wurtzite beryllium sulphide, 300 K | DFT (r2SCAN) | κL: 120 W/m-K | isotope-pure lattice thermal conductivity (LTC): 130 W/m-K | κ_lat (grain size 100 nm): 47 W/m-K | phonon thermal diffusivity: 57 mm²/s | CV per unit volume: 2.08 MJ/(m³ K) | heat-capacity-weighted phonon–phonon linewidth in per cent of frequency: 0.32
orthorhombic BaY₂Se₄ [Pnma, no. 62], 300 K | r2SCAN+rVV10 | 3rd-order/2nd-order force ratio in percent for thermal displacements with classical statistics: 18 | 4ph percentage of the scattering rate of heat-carrying modes: 7 | off-diagonal contribution to lattice thermal conductivity in percent: 8
trigonal BaCa₂Sb₂ [P3̄m1, no. 164], hole carriers | r2SCAN with spin–orbit coupling | thermopower S with 1e+18 carriers/cm³ at 600 K: 661 μV/K | thermopower S with 1e+19 carriers/cm³ at 600 K: 464 μV/K | thermopower S with 1e+20 carriers/cm³ at 600 K: 278 μV/K | thermopower S with 1e+21 carriers/cm³ at 600 K: 135 μV/K
orthorhombic hafnium nitride bromide (HfNBr) [Pmmn, no. 59], CB electrons | r2SCAN with spin–orbit coupling | thermopower S with 1e+18 carriers/cm³ at 300 K: -495 μV/K | thermopower S with 1e+19 carriers/cm³ at 300 K: -297 μV/K | thermopower S with 1e+20 carriers/cm³ at 300 K: -105 μV/K | thermopower S with 1e+21 carriers/cm³ at 300 K: -12 μV/K
YScO2Te [P21/m], holes | r2SCAN with spin–orbit coupling | highest power factor normalised by the relaxation time at 300 K: 9.5 ×10¹⁰ W/(m K² s) | highest power factor normalised by the relaxation time at 600 K: 23 ×10¹⁰ W/(m K² s) | highest power factor normalised by the relaxation time at 900 K: 33 ×10¹⁰ W/(m K² s)
rhombohedral CaLaAsSe [R3m, no. 160] | r2SCAN+rVV10 | √⟨u_c²⟩ of Ca at 298 K: 0.091 angstrom | rms displacement of Ca perpendicular to c at 298 K: 0.098 angstrom | √⟨u_c²⟩ of La at 298 K: 0.088 angstrom | rms displacement of La perpendicular to c at 298 K: 0.081 angstrom | √⟨u_c²⟩ of As at 298 K: 0.089 angstrom | rms displacement of As perpendicular to c at 298 K: 0.084 angstrom
kesterite-type copper zinc tin sulfide | HSE06 with spin–orbit coupling | intrinsic a-axis conductivity per unit relaxation time (σa/τ) at T = 900 K: 0.0019 ×10¹⁸ per Ω m s | intrinsic c-axis conductivity per unit relaxation time (σc/τ) at T = 900 K: 0.0018 ×10¹⁸ per Ω m s
perovskite strontium stannate [Pnma, no. 62], Sr 3d photoelectron line, reference: strontium, in space group 225 | DFT (r2SCAN) | electron binding energy with the valence band edge Ev taken as zero: 131.03 eV | XPS chemical shift: -3.17 eV | core-level binding energy shift due to initial-state effects: -4.92 eV | final-state contribution to the core-level shift: 1.75 eV
orthorhombic BaCaMgTe₃ [Cmcm, no. 63], hole carriers | r2SCAN with spin–orbit coupling | thermopower S with 1e+18 carriers/cm³ at 300 K: 440 μV/K | thermopower S with 1e+19 carriers/cm³ at 300 K: 251 μV/K | thermopower S with 1e+20 carriers/cm³ at 300 K: 118 μV/K | thermopower S with 1e+21 carriers/cm³ at 300 K: 40 μV/K
monoclinic Sr₂YOsO₆ [P2₁/c, no. 14] | DFT (r2SCAN) | one-dimensional r.m.s. amplitude of vibration of strontium atoms at 0 K: 0.042 angstrom | one-dimensional r.m.s. amplitude of vibration of yttrium atoms at 0 K: 0.033 angstrom | one-dimensional r.m.s. amplitude of vibration of osmium atoms at 0 K: 0.025 angstrom | one-dimensional r.m.s. amplitude of vibration of oxygen atoms at 0 K: 0.059 angstrom
rhombohedral PbSnTe₂ [R3̄m, no. 166] | HSE06 with spin–orbit coupling | intrinsic Seebeck coefficient along the a axis at 300 K: 11 μV/K | intrinsic Seebeck coefficient along the a axis at 600 K: 20 μV/K | intrinsic Seebeck coefficient along the a axis at 900 K: 28 μV/K | intrinsic Seebeck coefficient along the c axis at 300 K: 9 μV/K | intrinsic Seebeck coefficient along the c axis at 600 K: 24 μV/K | intrinsic Seebeck coefficient along the c axis at 900 K: 36 μV/K
orthorhombic YMoN₃ [Ama2, no. 40], 300 K | DFT (r2SCAN) | median phonon group velocity (heat-carrying modes, minimum-κ direction): 2.5 km/s | median heat-carrier lifetime in the least thermally conductive direction: 11 ps
PSe [P21/c] | r2SCAN and r2SCAN+rVV10 | optical dielectric constant: 6.17 | ε_ion: 0.69 | index of refraction (n): 2.48 | n_max − n_min: 0.520 | reflectivity below the band gap: 0.181 | optical polarizability: 7.96 Å³ per formula unit
tetragonal Zn₂SnSiP₄ [I4̄, no. 82], 600 K | DFT (r2SCAN) | ω at 50% κph accumulation: 47 cm-1 | ω at 90% κph accumulation: 78 cm-1
triclinic PtRhF₆ [P1̄, no. 2], 600 K | DFT (r2SCAN) | median mean free path Λ of thermal energy carriers: 12 nm | median vg of heat-carrying phonons: 2.8 km/s | thermal-conductivity-weighted median phonon lifetime: 4.0 ps
orthorhombic CdZn₄Te₄S [Imm2, no. 44] | r2SCAN+rVV10 | F_vib(50 K): 24 meV atom⁻¹ | F_vib(100 K): 18 meV atom⁻¹ | F_vib(200 K): -6 meV atom⁻¹ | F_vib(298 K): -43 meV atom⁻¹ | F_vib(600 K): -197 meV atom⁻¹ | F_vib(1000 K): -461 meV atom⁻¹